DFT results

PBEsol + transition-state theory with r2SCAN vibrations run on palladium monosilicide [Pnma], Pd-rich by 0.2 at.% (remark: the same calculation in r2SCAN missed its lab check on diffusion in compounds; a lower path may exist) finished: diffusion activation energy Q of Pd along [010] for net transport, not tracer diffusion, at 300 °C = 0.92 eV, log10 D_Pd (cm²/s) at 100 °C, ∥ b, net transport, not tracer = -18.4, log10 D_Pd (cm²/s) at 300 °C, ∥ b, net transport, not tracer = -14.0, log10 D_Pd (cm²/s) at 400 °C, ∥ b, net transport, not tracer = -12.8
PBEsol + transition-state theory with r2SCAN vibrations run on dipalladium silicide [P-62m], Si-rich by 0.2 at.% (remark: the same calculation in r2SCAN missed its lab check on diffusion in compounds; the crystal distorts easily, so it may depend on the cell; a lower path may exist) finished: in-plane (basal) diffusion activation energy Q of Pd at 300 °C (net atomic transport, not tracer) = 1.45 eV
PBEsol + transition-state theory with r2SCAN vibrations run on Al3Pd2 [P-3m1], Al-rich by 0.2 at.% (remark: the same calculation in r2SCAN missed its lab check on diffusion in compounds; a lower path may exist) finished: in-plane (basal) diffusion activation energy Q of Pd at 300 °C (net atomic transport, not tracer) = 2.91 eV, base-10 logarithm of the in-plane (basal) diffusion coefficient of Pd for net transport rather than tracer motion, in cm²/s, at 100 °C = -35.4, base-10 logarithm of the in-plane (basal) diffusion coefficient of Pd for net transport rather than tracer motion, in cm²/s, at 300 °C = -23.3, base-10 logarithm of the in-plane (basal) diffusion coefficient of Pd for net transport rather than tracer motion, in cm²/s, at 400 °C = -19.5